First-principles data

Formula	Symmetry	System	lab value	Functional	Remark	Result
orthorhombic CoPtW2	Pmm2	-	-	DFT (PBEsol)	-	density of states within about 0.2 eV of the Fermi energy 0.574 states/eV per atom; Fermi-surface average of vF 4.508 10⁵ m/s
CaNTe3	R-3	-	-	PBE+D3(BJ)	-	density of states within about 0.2 eV of the Fermi energy 0.257 states/eV per atom
Si5C3Ge2	I-4m2	-3% biaxial strain in the (001) plane	-	DFT (PBEsol)	-	density of states within about 0.2 eV of the Fermi energy 0.246 states/eV per atom; average of the two in-plane principal stresses (tension taken as positive) -6.975 GPa
ZrTiSi2	P21/m	-4.5% biaxial strain in the (100) plane, other dimensions held	-	DFT (PBEsol)	-	density of states within about 0.2 eV of the Fermi energy 0.293 states/eV per atom; energy relative to the unstrained structure 86.56 meV per atom; average of the two in-plane principal stresses (tension taken as positive) -20.75 GPa
trigonal C3GeSi3Sn	P3m1	at a pressure of 4.5 GPa	-	GFN1-xTB (tight binding)	-	density of states within about 0.2 eV of the Fermi energy 0.407 states/eV per atom
InGaAs2	R-3m	on the lattice of InGaSb2	-	vdW-DF-cx	-	density of states within about 0.2 eV of the Fermi energy 0.744 states/eV per atom
Al3Ti3C4	P3m1	-	-	DFT (PBEsol)	-	density of states within about 0.2 eV of the Fermi energy 0.521 states/eV per atom
tetragonal AlAuSeTe	P4/nmm	-	-	LDA (VWN)	-	density of states within about 0.2 eV of the Fermi energy 0.252 states/eV per atom
tetragonal Co2RhTa	P4/mmm	(100)-plane biaxial strain: +0.75%	-	r2SCAN+rVV10	-	density of states within about 0.2 eV of the Fermi energy 0.660 states/eV per atom; Fermi-surface average of vF 3.464 10⁵ m/s
orthorhombic AgAl4Co2Ni	Pmmm	-1.5% uniaxial strain parallel to [100]	-	DFT (PBE)	-	density of states within about 0.2 eV of the Fermi energy 0.394 states/eV per atom; spin polarization near the Fermi level 9.17 %; maximum local spin moment 0.547 Bohr magnetons
Ge2Al2Te5	P-3m1	on the lattice of Ge2Ga2Te5	-	DFT (PBE)	doubtful	density of states within about 0.2 eV of the Fermi energy 0.146 states/eV per atom
ScCo6InN2	P4/mmm	-	-	DFT (PBE)	-	density of states within about 0.2 eV of the Fermi energy 0.598 states/eV per atom; spin polarization near the Fermi level -18.93 %; maximum local spin moment 0.952 Bohr magnetons
W2N	P42/mnm	-	-	DFT (PBE)	-	density of states within about 0.2 eV of the Fermi energy 0.621 states/eV per atom
monoclinic NiAl (nickel monoaluminide)	C2/m	(010)-plane biaxial strain: -1%	-	r2SCAN meta-GGA	-	density of states within about 0.2 eV of the Fermi energy 0.480 states/eV per atom; energy relative to the unstrained structure 2.220 meV per atom; average of the two in-plane principal stresses (tension taken as positive) -2.844 GPa
WTeS6	R-3	-	-	r2SCAN meta-GGA	-	density of states within about 0.2 eV of the Fermi energy 0.463 states/eV per atom
hexagonal AsIW	P-6m2	at a pressure of 3 GPa	-	PBE+D3(BJ)	-	density of states within about 0.2 eV of the Fermi energy 0.695 states/eV per atom
monoclinic C2GeSi2Sn	Cm	-	-	DFT (PBEsol)	-	density of states within about 0.2 eV of the Fermi energy 0.109 states/eV per atom
CrReS4	P2/m	-	-	DFT (PBE)	-	density of states within about 0.2 eV of the Fermi energy 0.374 states/eV per atom
tetragonal MgZr	P4/mmm	at the lattice parameters of PdMg	-	DFT (PBE)	-	density of states within about 0.2 eV of the Fermi energy 0.556 states/eV per atom; Fermi-surface average of vF 4.164 10⁵ m/s
In2AlN2As	Imm2	on the lattice of In2GaN2As	-	DFT (PBEsol)	-	density of states within about 0.2 eV of the Fermi energy 0.041 states/eV per atom
rock-salt yttrium monosulfide	Fm-3m	-	melting point = 2060 °C	DFT (PBEsol)	-	density of states within about 0.2 eV of the Fermi energy 0.443 states/eV per atom; Fermi-surface average of vF 8.954 10⁵ m/s; melting point 2547 K
Hf2RuNi	P4/mmm	+2% biaxial strain in the (001) plane, other dimensions held	-	DFT (PBE)	-	density of states within about 0.2 eV of the Fermi energy 0.719 states/eV per atom; average of the two in-plane principal stresses (tension taken as positive) 7.401 GPa
tetragonal Li2NPPb	P4/mmm	-	-	DFT (PBE)	-	density of states within about 0.2 eV of the Fermi energy 0.522 states/eV per atom
tetragonal C2Ga2P	I4/mmm	-	-	r2SCAN meta-GGA	-	density of states within about 0.2 eV of the Fermi energy 0.311 states/eV per atom